Calculated properties

We ran r2SCAN on the (101) surface of Li2TiF6 (space group P42/mnm) (ending in LiF over F) and found that its mean in-plane tensile surface stress is -0.2 N/m.
When the (10-1) face of monoclinic Ca2ScTaO6 (space group P2_1/m) (CaO2 termination above Ca) is calculated with r2SCAN, the mean in-plane tensile surface stress is -0.2 N/m.
We ran r2SCAN on the (31-1) face of monoclinic Er2Mo2C3 (space group C2/m) (Mo termination above Er2C3) and found that its mean in-plane tensile surface stress is 1.3 N/m.
When the (100) face of monoclinic NdP5 (space group P2_1/m) (Nd termination above 3 P) is calculated with r2SCAN (remark: 4f levels left out), the mean in-plane tensile surface stress is -1.5 N/m.
We ran r2SCAN on the (100) surface of FeCo2B (space group Pnma) (ending in Fe over B) and found that its mean in-plane tensile surface stress is 3.0 N/m.
We ran r2SCAN on the (100) face of tetragonal URuSb2 (space group P4/nmm) (URuSb2 termination above URuSb2) and found that its mean in-plane tensile surface stress is 1.1 N/m.
We ran r2SCAN on the (10-11) surface of Hf2CN (space group R-3m) (ending in half a plane of N over Hf) and found that its mean in-plane tensile surface stress is -0.2 N/m.
When the (010) face of delta-Ni3Sb (a half-occupied layer of NiSb termination above 2 Ni) is calculated with r2SCAN, the mean in-plane tensile surface stress is 1.9 N/m.